First-principles data

hybrid DFT (HSE06) gives InYO3 (Pnma, No. 62) a unit-cell parameter a of 5.780 Å, a lattice constant b of 8.145 Å, a length of lattice vector c of 5.471 Å, a volumetric mass density of 6.491 g/cc, an average nearest-neighbour interatomic distance of 2.162 Å and a distance from indium to the closest atom in its first coordination shell of 2.124 Å. EAM (force field) gives MoW2Ta3 (Cmmm, No. 65) a bulk elastic modulus of 231 GPa.